compound  space group  functional  result
Y5Co2Rh  I4/mcm  DFT-r2SCAN  elastic stiffness C11 102 GPa; elastic stiffness C12 55.1 GPa; elastic stiffness C13 57.6 GPa; elastic stiffness C33 86.0 GPa; elastic stiffness C44 7.8 GPa; elastic stiffness C66 15.5 GPa
Sr2PdPtAl4  Amm2  DFT-r2SCAN  nearest-neighbour Pt–Al distance 2.54 Å; nearest-neighbour Pd–Al distance 2.56 Å; nearest-neighbour Sr–Pd distance 3.08 Å; nearest-neighbour Sr–Pt distance 3.09 Å
La3Pd3Pt  Imm2  DFT-r2SCAN  L* 75; color coordinate a* -1; colour coordinate b* -1; chroma (C*ab) 1
hilgardite-1A (Ca2B5O9Cl·H2O)  P1  r²SCAN+SOC  VB spin splitting 1 meV; spin splitting of the conduction band 0.00 meV
ReAl6  Cmcm  DFT-r2SCAN  electric field gradient Vzz at Re -3.53 ×10²¹ V/m²; EFG asymmetry parameter η at the Re site 0.29; magnitude of e²qQ/h at the Re site 166 MHz; maximum rhenium nuclear quadrupole resonance (NQR) frequency 48.9 MHz
SrMn7N10  Pc  DFT-r2SCAN  formation energy from the elements -0.30 eV/atom
AgPt2S3  P-3m1  DFT-r2SCAN  effective mass of electrons 0.28 m₀
Ni5SnO4(BO3)2  Pnma  r²SCAN+U  B 2p electron count per atom (filled states) 1.0; boron 2p band centre (filled states only, valence band top at zero) -5.55 eV; O 2p electron count per atom (filled states) 5.1; oxygen 2p band centre (filled states only, valence band top at zero) -3.69 eV
Sr2CoGaO5  Cmc21  r²SCAN+U  effective mass of electrons 25.00 m₀
C11H13CrNO5S  P-1  DFT-HSE06  calculated minimum direct energy gap 3.16 eV; calculated band gap including spin-orbit coupling 3.16 eV
TlH2PO3Se  Cm  DFT-r2SCAN  calculated minimum direct energy gap 3.50 eV; calculated band gap including spin-orbit coupling 3.19 eV
Ca3EuN2I2  P3m1  DFT-r2SCAN  nearest-neighbour Ca–N distance 2.50 Å; nearest-neighbour Eu–N distance 2.56 Å; nearest-neighbour Ca–I distance 3.27 Å
VNi6Sn  P4/mmm  DFT-r2SCAN  Sn 5p electron count per atom (filled states) 3.1; occupied Sn 5p band center relative to the Fermi level -4.79 eV
La2Pt4Zn3Al  P-4m2  DFT-r2SCAN  L* 76; color coordinate a* 8; colour coordinate b* 2; chroma (C*ab) 9
K8BaTe6  I-42m  r²SCAN+rVV10  nearest-neighbour spacing d(Te–Te) 3.07 Å; nearest-neighbour Ba–Te distance 3.36 Å; nearest-neighbour K–Te distance 3.57 Å
Zn2Fe7O12  I41/amd  r²SCAN+U  m*_DOS (electrons) 1.1 m₀; CB effective density of states at 300 K 2.8e+19 cm^-3; energy difference from the first conduction band to the next with the same spin 0.02 eV; energy offset to the CBM of the other spin channel 1.93 eV; effective mass of holes 6.0 m₀; m*_DOS,h 3.8 m₀
TaNbFe  Ima2  DFT-r2SCAN  formation energy from the elements 0.03 eV/atom
K2UBr5  Pnma  r²SCAN+U  effective mass of electrons along the crystallographic a axis 5.6 m₀; me* along b 6.7 m₀; electron effective mass me* along the c direction 16 m₀
Sr3LaAs3  P213  r²SCAN+rVV10  magnitude of e²qQ/h at the As site 42.9 MHz; maximum arsenic nuclear quadrupole resonance (NQR) frequency 21.5 MHz
Cs2Pu2Cl7  Cmmm  DFT-HSE06  calculated energy gap 0.00 eV
SrErNpO6  P-31c  r²SCAN shifted to the HSE06 gap  refractive index n (λ → ∞) 1.99; electronic contribution to the dielectric constant 3.95; 589 nm refractive index 2.05; birefringence in the long-wavelength limit 0.148; double refraction for 589 nm light 0.164; Abbe number Vd 20
SrFe2In3  Cmcm  DFT-r2SCAN  mean atomic volume 22.8 Å³ per atom
Fr2AuBr7  I4/mmm  r²SCAN+SOC  VB spin splitting 0.00 meV; valence-band spin-splitting strength αv 0.00 eV Å; spin splitting of the conduction band 0.00 meV; SOC-induced spin-splitting parameter α (conduction band) 0.00 eV Å
Sc2V4Zn3C3  C2/c  DFT-r2SCAN  nearest-neighbour V–C distance 1.98 Å; nearest-neighbour Sc–C distance 2.30 Å; nearest-neighbour spacing d(Zn–Zn) 2.61 Å